Relaxed structures from a DFT study of Rh on Si's site at the 90° Shockley partial in Si (Fd-3m)

They can include metastable forms and reference structures, such as a clean host or a free molecule. Learned potentials proposed many of the starting structures, and made any amorphous part.

The defect in the dipole's cell (RhSi575), relaxed in r2SCAN:
576
Lattice="18.8433 -18.9121 -0.0004 21.0148 18.9121 -0.0003 0 0 15.3992" pbc="T T T"
Si 16.445 -12.998 0.041
Si 23.08 -12.994 0.044
Si 18.662 -12.209 0.036
Si 25.254 -12.159 0.038
Si 11.927 -9.859 0.028
Si 7.477 -6.659 0.049
Si 9.707 -5.79 0.045
Si 30.713 5.776 0.038
Si 32.941 6.651 0.043
Si 26.256 9.055 0
Si 28.496 9.854 0.029
Si 15.144 12.218 -0.002
Si 21.753 12.211 0.034
Si 17.333 13.01 0.032
Si 23.969 12.997 0.045
Si 21.003 -16.154 0.097
Si 16.536 -15.359 0.079
Si 9.698 -3.374 0.066
Si 31.768 -2.861 0.11
Si 5.067 -2.75 0.106
Si 35.335 2.745 0.085
Si 8.649 2.898 0.128
Si 30.716 3.352 0.05
Si 4.339 3.565 0.1
Si 17.226 15.361 0.081
Si 23.869 15.357 0.087
Si 19.406 16.164 0.087
Si 37.894 -0.396 0.155
Si 2.479 0.4 0.185
Si 35.608 0.383 0.189
Si 4.738 -0.394 0.257
Si 31.295 -0.59 0.522
Si 9.094 0.62 0.531
Si 11.365 0.63 1.423
Si 29.048 -0.616 1.49
Si 15.751 -0.394 1.692
Si 24.65 0.407 1.736
Si 26.428 -3.592 1.82
Si 13.151 -3.474 1.823
Si 19.896 -3.541 1.834
Si 28.639 -2.902 1.802
Si 15.452 -2.741 1.819
Si 22.13 -2.737 1.829
Si 22.4 -0.385 1.777
Si 18.015 0.397 1.756
Si 18.288 2.749 1.816
Si 24.967 2.752 1.835
Si 11.778 2.913 1.782
Si 20.526 3.549 1.829
Si 27.265 3.492 1.845
Si 13.993 3.601 1.801
Si 14.053 5.941 1.84
Si 15.291 -9.842 1.926
Si 21.943 -9.847 1.918
Si 28.52 -9.798 1.868
Si 17.522 -9.058 1.916
Si 24.139 -9.041 1.909
Si 30.738 -6.789 1.866
Si 17.557 -6.693 1.877
Si 24.161 -6.697 1.872
Si 13.085 -5.856 1.877
Si 19.789 -5.902 1.87
Si 26.366 -5.928 1.851
Si 20.632 5.909 1.867
Si 27.334 5.868 1.89
Si 16.256 6.718 1.857
Si 22.866 6.698 1.878
Si 9.686 6.799 1.861
Si 16.273 9.067 1.889
Si 22.899 9.062 1.916
Si 11.905 9.809 1.868
Si 25.131 9.846 1.929
Si 18.475 9.857 1.911
Si 18.434 12.212 1.95
Si 17.682 -16.146 2.01
Si 19.884 -15.355 2.011
Si 13.086 -13.022 1.973
Si 19.779 -12.998 1.967
Si 15.313 -12.214 1.961
Si 21.979 -12.203 1.962
Si 10.814 -9.03 1.955
Si 10.828 -6.624 1.958
Si 32.914 -5.969 1.954
Si 6.32 -5.89 1.98
Si 32.847 -3.639 2.015
Si 6.246 -3.517 2.017
Si 34.981 -2.756 2.021
Si 8.468 -2.65 2.027
Si 31.951 2.656 2.017
Si 5.438 2.767 2.035
Si 34.173 3.518 2.004
Si 7.568 3.66 2.04
Si 7.507 5.991 1.969
Si 29.596 6.622 1.953
Si 29.61 9.028 1.955
Si 25.107 12.217 1.965
Si 20.635 13.004 1.962
Si 20.526 15.362 2.004
Si 22.727 16.151 2.016
Si 1.393 -0.402 2.092
Si 38.989 0.403 2.074
Si 34.606 -0.41 2.177
Si 5.809 0.42 2.203
Si 8.089 -0.312 2.389
Si 32.328 0.322 2.367
Si 12.379 -0.303 3.42
Si 28.046 0.311 3.474
Si 25.752 -0.395 3.622
Si 14.675 0.409 3.594
Si 29.647 -3.746 3.746
Si 25.424 -2.74 3.735
Si 12.028 -2.646 3.74
Si 19.081 -0.397 3.696
Si 21.334 0.41 3.707
Si 15 2.754 3.72
Si 17.221 3.548 3.744
Si 10.774 3.758 3.734
Si 18.636 -9.842 3.847
Si 25.225 -9.825 3.839
Si 14.168 -9.05 3.847
Si 20.851 -9.049 3.838
Si 27.422 -9.049 3.795
Si 14.198 -6.669 3.808
Si 20.884 -6.689 3.8
Si 27.425 -6.729 3.779
Si 29.645 -6.05 3.778
Si 16.451 -5.903 3.797
Si 23.098 -5.887 3.792
Si 16.551 -3.538 3.753
Si 23.203 -3.529 3.755
Si 18.811 -2.749 3.755
Si 28.397 2.657 3.755
Si 21.609 2.762 3.756
Si 23.869 3.55 3.764
Si 17.32 5.909 3.782
Si 23.971 5.913 3.803
Si 10.78 6.063 3.775
Si 13 6.741 3.773
Si 19.539 6.699 3.796
Si 26.225 6.681 3.817
Si 13.002 9.061 3.794
Si 19.569 9.059 3.833
Si 15.199 9.84 3.829
Si 21.785 9.849 3.845
Si 21.003 -16.153 3.944
Si 16.553 -15.351 3.931
Si 16.452 -12.99 3.892
Si 23.08 -12.993 3.893
Si 18.668 -12.204 3.887
Si 25.254 -12.159 3.887
Si 11.929 -9.852 3.879
Si 7.476 -6.659 3.9
Si 9.707 -5.79 3.895
Si 9.697 -3.373 3.917
Si 35.355 2.758 3.94
Si 30.728 3.382 3.909
Si 4.338 3.565 3.948
Si 30.716 5.795 3.892
Si 32.948 6.662 3.894
Si 26.255 9.06 3.853
Si 28.496 9.853 3.881
Si 15.168 12.172 3.87
Si 21.751 12.211 3.882
Si 17.343 13.003 3.884
Si 23.969 12.996 3.894
Si 17.24 15.356 3.933
Si 23.868 15.357 3.935
Si 19.42 16.161 3.939
Si 31.776 -2.882 3.958
Si 5.067 -2.75 3.953
Si 37.947 -0.393 4.019
Si 2.478 0.401 4.022
Si 8.648 2.896 3.978
Si 4.736 -0.394 4.099
Si 35.692 0.403 4.069
Si 31.331 -0.605 4.351
Si 9.091 0.618 4.382
Si 29.08 -0.611 5.321
Si 11.362 0.629 5.274
Si 15.749 -0.394 5.547
Si 28.655 -2.896 5.65
Si 22.427 -0.384 5.621
Si 18.012 0.399 5.615
Si 24.693 0.404 5.574
Si 11.777 2.912 5.634
Si 28.52 -9.796 5.717
Si 30.739 -6.783 5.714
Si 17.56 -6.691 5.727
Si 24.167 -6.691 5.721
Si 13.085 -5.855 5.729
Si 19.793 -5.899 5.72
Si 26.373 -5.921 5.699
Si 26.439 -3.582 5.665
Si 13.15 -3.474 5.675
Si 19.903 -3.538 5.683
Si 15.45 -2.74 5.672
Si 22.139 -2.734 5.676
Si 18.286 2.751 5.668
Si 24.979 2.751 5.681
Si 27.279 3.484 5.687
Si 13.992 3.6 5.654
Si 20.524 3.55 5.685
Si 14.053 5.94 5.696
Si 20.631 5.911 5.72
Si 27.34 5.864 5.736
Si 16.257 6.715 5.716
Si 22.865 6.699 5.732
Si 9.686 6.8 5.711
Si 11.905 9.814 5.716
Si 13.091 -13.017 5.824
Si 19.785 -12.993 5.818
Si 15.318 -12.21 5.812
Si 21.983 -12.199 5.812
Si 15.294 -9.839 5.777
Si 21.947 -9.843 5.769
Si 17.525 -9.055 5.767
Si 10.815 -9.028 5.807
Si 24.143 -9.036 5.76
Si 10.828 -6.623 5.809
Si 32.922 -5.979 5.802
Si 6.318 -5.887 5.829
Si 7.506 5.992 5.819
Si 29.6 6.624 5.81
Si 29.611 9.03 5.808
Si 16.276 9.062 5.758
Si 22.898 9.064 5.768
Si 25.13 9.848 5.782
Si 18.478 9.854 5.763
Si 18.44 12.207 5.803
Si 25.105 12.219 5.816
Si 20.641 13.001 5.814
Si 17.695 -16.141 5.863
Si 19.893 -15.35 5.863
Si 32.861 -3.653 5.863
Si 6.244 -3.514 5.867
Si 34.993 -2.76 5.867
Si 8.466 -2.65 5.878
Si 1.421 -0.4 5.945
Si 39.036 0.412 5.93
Si 31.962 2.659 5.864
Si 5.435 2.767 5.885
Si 34.183 3.524 5.856
Si 7.566 3.66 5.89
Si 20.534 15.358 5.857
Si 22.734 16.15 5.868
Si 34.64 -0.411 6.016
Si 5.8 0.419 6.053
Si 8.083 -0.312 6.24
Si 32.365 0.323 6.182
Si 12.376 -0.304 7.27
Si 28.089 0.318 7.333
Si 14.67 0.407 7.445
Si 19.101 -0.396 7.547
Si 25.788 -0.393 7.473
Si 27.424 -9.044 7.644
Si 20.889 -6.686 7.65
Si 27.43 -6.724 7.627
Si 29.649 -6.041 7.628
Si 16.453 -5.902 7.647
Si 23.104 -5.882 7.641
Si 29.664 -3.738 7.596
Si 16.556 -3.538 7.603
Si 23.211 -3.524 7.603
Si 18.818 -2.748 7.604
Si 25.433 -2.734 7.582
Si 12.026 -2.647 7.591
Si 21.365 0.406 7.559
Si 28.411 2.662 7.603
Si 14.999 2.752 7.571
Si 21.618 2.759 7.606
Si 17.22 3.545 7.597
Si 23.88 3.541 7.615
Si 10.774 3.762 7.584
Si 17.322 5.903 7.637
Si 10.779 6.068 7.625
Si 19.539 6.701 7.648
Si 12.998 6.751 7.625
Si 12.999 9.074 7.648
Si 16.456 -12.989 7.743
Si 23.081 -12.991 7.745
Si 18.671 -12.201 7.738
Si 25.256 -12.157 7.738
Si 11.93 -9.854 7.73
Si 18.639 -9.84 7.697
Si 25.227 -9.822 7.69
Si 14.168 -9.051 7.698
Si 20.854 -9.047 7.689
Si 7.475 -6.656 7.749
Si 14.199 -6.669 7.658
Si 9.706 -5.789 7.745
Si 30.723 5.783 7.745
Si 23.975 5.907 7.653
Si 26.229 6.673 7.666
Si 32.95 6.658 7.746
Si 19.57 9.06 7.686
Si 26.256 9.055 7.702
Si 15.193 9.86 7.689
Si 21.786 9.851 7.698
Si 28.495 9.858 7.73
Si 15.157 12.2 7.742
Si 21.753 12.212 7.737
Si 17.345 13.001 7.732
Si 23.969 12.998 7.747
Si 21.004 -16.152 7.799
Si 16.558 -15.348 7.782
Si 9.696 -3.373 7.767
Si 31.8 -2.89 7.8
Si 5.067 -2.749 7.806
Si 35.363 2.756 7.789
Si 8.647 2.898 7.828
Si 30.745 3.363 7.77
Si 4.34 3.567 7.801
Si 17.245 15.349 7.782
Si 23.868 15.359 7.789
Si 19.423 16.16 7.788
Si 37.976 -0.392 7.856
Si 2.477 0.402 7.887
Si 35.737 0.408 7.898
Si 4.736 -0.393 7.958
Si 31.414 -0.605 8.163
Si 9.089 0.619 8.232
Si 11.36 0.629 9.123
Si 29.17 -0.608 9.169
Si 15.75 -0.395 9.393
Si 24.746 0.391 9.444
Si 26.379 -5.911 9.547
Si 26.452 -3.573 9.509
Si 13.15 -3.474 9.524
Si 19.909 -3.539 9.533
Si 28.666 -2.877 9.497
Si 15.451 -2.741 9.52
Si 22.148 -2.734 9.527
Si 22.46 -0.387 9.48
Si 18.013 0.397 9.459
Si 18.289 2.748 9.517
Si 24.991 2.744 9.534
Si 11.776 2.912 9.483
Si 20.527 3.55 9.532
Si 27.289 3.474 9.541
Si 13.99 3.6 9.502
Si 14.052 5.94 9.543
Si 15.291 -9.846 9.626
Si 21.949 -9.842 9.619
Si 28.523 -9.786 9.569
Si 17.523 -9.058 9.616
Si 24.146 -9.032 9.609
Si 30.738 -6.756 9.574
Si 17.561 -6.693 9.576
Si 24.173 -6.687 9.571
Si 13.085 -5.856 9.578
Si 19.794 -5.9 9.569
Si 20.633 5.91 9.569
Si 27.344 5.857 9.587
Si 16.256 6.715 9.565
Si 22.867 6.698 9.58
Si 9.688 6.808 9.562
Si 16.275 9.062 9.606
Si 22.899 9.063 9.618
Si 11.904 9.835 9.571
Si 25.131 9.846 9.63
Si 18.476 9.857 9.614
Si 17.688 -16.145 9.718
Si 19.888 -15.352 9.716
Si 13.086 -13.038 9.673
Si 19.783 -12.994 9.67
Si 15.311 -12.22 9.662
Si 21.982 -12.198 9.664
Si 10.815 -9.028 9.655
Si 10.828 -6.623 9.658
Si 6.319 -5.888 9.681
Si 32.907 -5.917 9.673
Si 6.244 -3.515 9.719
Si 34.993 -2.765 9.708
Si 8.466 -2.649 9.728
Si 31.967 2.571 9.718
Si 5.439 2.769 9.736
Si 34.17 3.494 9.704
Si 7.569 3.663 9.741
Si 7.509 5.996 9.669
Si 29.599 6.63 9.652
Si 29.61 9.033 9.653
Si 18.437 12.212 9.657
Si 25.107 12.218 9.666
Si 20.638 13.004 9.666
Si 20.53 15.361 9.711
Si 22.73 16.153 9.721
Si 32.821 -3.573 9.776
Si 1.403 -0.399 9.807
Si 34.699 -0.414 9.827
Si 39.006 0.406 9.801
Si 5.804 0.421 9.907
Si 8.085 -0.312 10.091
Si 32.438 0.203 10.053
Si 12.377 -0.304 11.118
Si 28.24 0.289 11.238
Si 25.876 -0.413 11.338
Si 14.672 0.408 11.292
Si 25.453 -2.744 11.439
Si 12.027 -2.647 11.44
Si 19.094 -0.398 11.388
Si 21.354 0.406 11.394
Si 14.999 2.752 11.418
Si 17.221 3.545 11.444
Si 10.774 3.762 11.434
Si 18.636 -9.845 11.546
Si 25.236 -9.81 11.539
Si 14.168 -9.051 11.547
Si 20.851 -9.049 11.538
Si 27.434 -9.019 11.493
Si 14.2 -6.67 11.507
Si 20.888 -6.688 11.499
Si 27.447 -6.692 11.479
Si 29.662 -5.969 11.481
Si 16.453 -5.903 11.495
Si 23.105 -5.884 11.491
Si 29.691 -3.641 11.465
Si 16.556 -3.539 11.451
Si 23.221 -3.525 11.454
Si 18.817 -2.75 11.451
Si 28.428 2.656 11.458
Si 21.618 2.759 11.453
Si 23.88 3.543 11.459
Si 17.323 5.904 11.484
Si 23.975 5.908 11.5
Si 10.779 6.067 11.474
Si 12.998 6.749 11.471
Si 19.539 6.701 11.496
Si 26.23 6.673 11.513
Si 12.999 9.07 11.492
Si 19.57 9.061 11.535
Si 15.192 9.859 11.532
Si 21.786 9.851 11.546
Si 21.006 -16.151 11.649
Si 16.542 -15.359 11.635
Si 16.447 -12.998 11.593
Si 23.086 -12.987 11.594
Si 18.664 -12.207 11.588
Si 25.26 -12.147 11.587
Si 11.932 -9.854 11.578
Si 7.476 -6.658 11.6
Si 9.707 -5.79 11.595
Si 9.697 -3.373 11.617
Si 31.742 -2.546 11.638
Si 35.345 2.737 11.644
Si 30.74 3.383 11.586
Si 30.723 5.795 11.58
Si 32.949 6.658 11.591
Si 26.257 9.055 11.551
Si 28.496 9.854 11.58
Si 15.154 12.198 11.578
Si 21.752 12.212 11.586
Si 17.337 13.008 11.586
Si 23.969 12.998 11.596
Si 17.233 15.357 11.633
Si 23.868 15.358 11.639
Si 19.413 16.162 11.643
Si 5.066 -2.749 11.656
Si 37.929 -0.395 11.735
Si 2.478 0.403 11.738
Si 8.648 2.898 11.678
Si 4.341 3.57 11.65
Si 4.736 -0.393 11.807
Si 35.662 0.38 11.79
Rh 31.035 -0.348 11.868
Si 9.091 0.62 12.082
Si 11.362 0.63 12.973
Si 29.087 -0.62 13.238
Si 15.75 -0.395 13.241
Si 22.442 -0.387 13.306
Si 18.013 0.397 13.305
Si 24.718 0.394 13.253
Si 11.777 2.912 13.332
Si 28.521 -9.787 13.414
Si 30.731 -6.765 13.405
Si 17.558 -6.697 13.425
Si 24.159 -6.702 13.422
Si 13.085 -5.856 13.427
Si 19.791 -5.903 13.418
Si 26.362 -5.934 13.404
Si 26.424 -3.604 13.383
Si 13.151 -3.475 13.373
Si 19.906 -3.541 13.379
Si 28.62 -2.893 13.385
Si 15.452 -2.741 13.369
Si 22.144 -2.736 13.372
Si 18.289 2.747 13.365
Si 24.986 2.744 13.377
Si 20.526 3.549 13.379
Si 27.285 3.478 13.385
Si 13.992 3.601 13.351
Si 14.053 5.94 13.391
Si 20.633 5.91 13.417
Si 27.342 5.858 13.433
Si 16.257 6.715 13.412
Si 22.867 6.699 13.427
Si 9.687 6.807 13.409
Si 11.903 9.829 13.411
Si 13.069 -13.051 13.522
Si 19.78 -12.998 13.518
Si 15.299 -12.23 13.511
Si 21.979 -12.203 13.512
Si 15.285 -9.853 13.476
Si 21.942 -9.849 13.468
Si 17.518 -9.063 13.466
Si 10.815 -9.031 13.504
Si 24.138 -9.043 13.459
Si 10.828 -6.625 13.507
Si 6.32 -5.888 13.529
Si 32.884 -5.895 13.476
Si 32.799 -3.537 13.508
Si 31.902 2.588 13.537
Si 34.138 3.477 13.549
Si 7.509 5.996 13.518
Si 29.601 6.62 13.501
Si 29.611 9.026 13.505
Si 16.275 9.063 13.45
Si 22.899 9.063 13.466
Si 25.131 9.846 13.479
Si 18.475 9.858 13.463
Si 18.436 12.213 13.504
Si 25.107 12.217 13.515
Si 20.637 13.004 13.515
Si 17.686 -16.147 13.565
Si 19.885 -15.354 13.564
Si 6.245 -3.516 13.568
Si 34.971 -2.756 13.564
Si 8.467 -2.65 13.578
Si 39.007 0.405 13.648
Si 5.439 2.769 13.585
Si 7.568 3.663 13.59
Si 20.528 15.36 13.559
Si 22.728 16.151 13.57
Si 1.404 -0.401 13.656
Si 34.487 -0.437 13.691
Si 32.102 0.186 13.789
Si 5.805 0.421 13.756
Si 8.087 -0.312 13.94
Si 12.378 -0.304 14.967
Si 27.97 0.322 15.08
Si 14.673 0.407 15.141
Si 19.094 -0.398 15.235
Si 25.71 -0.401 15.2
Si 21.354 0.406 15.238
Si 27.422 -9.049 15.345
Si 20.881 -6.693 15.349
Si 27.425 -6.731 15.331
Si 29.645 -6.055 15.333
Si 16.452 -5.904 15.345
Si 23.094 -5.891 15.341
Si 29.649 -3.756 15.305
Si 16.555 -3.539 15.3
Si 23.194 -3.534 15.309
Si 18.817 -2.75 15.3
Si 25.411 -2.748 15.291
Si 12.027 -2.647 15.289
Si 28.377 2.656 15.321
Si 15 2.752 15.268
Si 21.615 2.759 15.3
Si 17.222 3.544 15.292
Si 23.877 3.544 15.304
Si 10.775 3.763 15.282
Si 17.323 5.902 15.332
Si 23.974 5.908 15.348
Si 10.78 6.068 15.322
Si 19.54 6.7 15.345
Si 12.999 6.75 15.319
Si 12.998 9.073 15.337
Si 18.633 -9.847 15.396
Si 25.224 -9.826 15.389
Si 14.165 -9.054 15.396
Si 20.848 -9.053 15.387
Si 14.198 -6.671 15.356
Si 26.228 6.675 15.362
Si 19.57 9.06 15.383
Si 15.187 9.873 15.367
Si 21.786 9.85 15.395
